formula, space group, case, theory, remark, result, lab value
Ge4S2SeTe, "Pm, monoclinic", -, GW (G₀W₀@PBE), -, calculated min. direct gap 1.089 eV, -
tetragonal bismuth iron oxide, -, -, WC, not the ground state, density of electronic states g(E) within roughly 0.2 eV on either side of the Fermi level 0.301 states/eV per atom; spin polarization around the Fermi energy -29.67 %; largest atomic spin magnetic moment 3.663 μB, BiFeO3 (R3c): ordered moment = 3.75 μB (for Fe)
CrLiS2, "P-3m1, trigonal", -, GGA-PBE, not the ground state, largest atomic spin magnetic moment 2.689 μB, "ordered moment = 2.26 μB (for Cr, powder neutron diffraction)"
MnFePtCo, P4mm, "+2.4% biaxial strain in the (100) plane, other dimensions held", GGA-PBEsol, doubtful, avg. NN distance rNN 2.519 Å; distance from cobalt to the closest atom in its first coordination shell 2.431 Å; longest Co–neighbour distance in the first coordination sphere 2.815 Å, -
MoN2Ta, "P-6m2, hexagonal", -, GGA-PBE, -, mass density 12.05 g/cm³; avg. NN distance rNN 2.199 Å; a-axis length 2.918 Å; lattice parameter c 11.40 Å; average Ta-site bond length (6 nearest neighbors) 2.224 Å, -
AuCoSn2, "P-3m1, trigonal", at the lattice parameters of CoCuSn2, AM05+SOC, -, calculated VBM–CBM gap 0.00 eV, -
O5TaV, "P4/nmm, tetragonal", -, GGA-PBE, -, calculated VBM–CBM gap 1.89 eV, -
YCuSe2, P21/c, -1.5% biaxial strain in the (100) plane, GGA-PBEsol, -, calculated VBM–CBM gap 0.95 eV, -
rock-salt vanadium(III) nitride, -, -, DFT-LDA, doubtful: it includes the strain energy of another functional's geometry, formation energy -1.66 eV atom⁻¹, "formation enthalpy = -217.1 kJ/mol, or -1.125 eV/atom (fcc)"
FeMnSSe, -, "sheet, uniaxially strained in-plane by -2.4%, normal to a shortest lattice vector", HSEsol, doubtful, largest atomic spin magnetic moment 3.814 μB, -
PbZrO2Se, P4/mmm, at 7.5 GPa, optB88-vdW, doubtful, hole effective mass (harmonic mean over directions) 0.160 mₑ, -
GeS3Sn4Te2, "Cm, monoclinic", "uniaxial ε_[010] = +4.5%, ε⊥ = 0", GGA-PBEsol, -, strain energy per atom 12.05 meV atom⁻¹; longitudinal stress in uniaxial tension (+) or compression (−) 3.317 GPa, -